K4CuAgSbBi [Cm], +0.5% uniaxial strain parallel to [001]
functional: r²SCAN
harmonic mean of the directional hole effective masses: 1.380 m_e
strain energy: 0.029 meV per atom
applied uniaxial stress (σ > 0 for tension): 0.095 GPa

SrIn2SnO6 [R-3]
functional: r2SCANh
calculated minimum direct band gap: 3.790 eV

MgLaNi2P2 [P-3m1]
functional: SevenNet-l3i5 (machine-learned potential)
mean atomic volume: 16.1 Å³ per atom

La2YBiSb [Pmc2_1]
functional: PET-MAD-S 1.6 (machine-learned potential)
remark: without LO-TO splitting
top zone-centre optical mode: 132 1/cm

MnN2Se2 [P-3m1]
functional: DFT-LDA
average DOS within approximately ±0.2 eV of the Fermi level: 0.278 states/eV per atom
spin polarization P close to the Fermi level: -47.19 %
largest local magnetic moment (spin contribution): 2.644 Bohr magnetons
MAE (positive for easy axis): 0.018 meV per atom
magnetocrystalline anisotropy energy density (positive for an easy axis): 0.140 MJ/m³
orbital part of the moment on the most strongly magnetic element: 0.025 Bohr magnetons

Hg2Cd3Se4Te [Imm2]
functional: HSE12
calculated minimum direct band gap: 0.851 eV

HT-TiPtGe, (001)-plane biaxial strain: -0.75%
functional: r²SCAN
longest Pt–X distance (X = first-shell neighbor): 3.088 Å
lattice strain Δd/d0 of the (001) planes: 0.638 %

C7H3ClN2O2 [P-1], at a pressure of 3 GPa
functional: rVV10
remark: doubtful
harmonic mean of the directional hole effective masses: 4.174 m_e